First-principles data

At the r²SCAN level, O2Sn in P4_2/nmc, no. 137 (remark: doubtful) shows an average nearest-neighbor distance of 2.019 angstrom and a mean distance d_avg of the 4 nearest atoms from the Sn site of 2.019 angstrom.
According to GGA-PBEsol, Zr2TiN3 in P21/m (+2% biaxial strain in the (010) plane, other dimensions held) has an average nearest-neighbor distance of 2.216 angstrom, a min. Ti–1NN distance of 2.169 angstrom and a maximum first-shell Ti–neighbour separation r_max of 2.274 angstrom.
According to GGA-PBEsol, an ultrathin sheet of SeSn2Te3 has an average nearest-neighbor distance of 2.762 angstrom, a thickness between the outermost atoms of 4.894 angstrom, an a of 4.093 angstrom, a cell length b of 6.827 angstrom and a mean distance d_avg of the 6 nearest atoms from the Sn site of 3.150 angstrom.
At the PBE+D3(BJ) level, B2Cl8Mg in P-3m1, no. 164 (at the lattice parameters of MgB2Br8) shows an average nearest-neighbor distance of 1.933 angstrom and a mean distance between the Cl site and its first-shell neighbors of 1.884 angstrom.
At the GGA-PBEsol level, Co4NiSi10 in R-3m, no. 166 (+3% biaxial strain in (0001), no Poisson relaxation) shows an average nearest-neighbor distance of 2.317 angstrom, a min. Si–1NN distance of 2.285 angstrom and a maximum first-shell Si–neighbour separation r_max of 2.750 angstrom.
According to GGA-PBE, Pb2ZnSSe2 in I-4m2 (on the lattice of Cd2ZnSSe2) has an average nearest-neighbor distance of 2.502 angstrom and a mean distance d_avg of the 4 nearest atoms from the Pb site of 2.709 angstrom.
At the GGA-PBEsol level, TaGe in I-4m2 (on the lattice of GaGe) shows an average nearest-neighbor distance of 2.645 angstrom and a mean distance d_avg of the 6 nearest atoms from the Ta site of 2.692 angstrom.
According to GGA-PBE, an ultrathin sheet of Se2Ti has an average nearest-neighbor distance of 2.565 angstrom, a thickness between the outermost atoms of 3.107 angstrom, an a of 3.535 angstrom and a mean distance d_avg of the 3 nearest atoms from the Se site of 2.565 angstrom.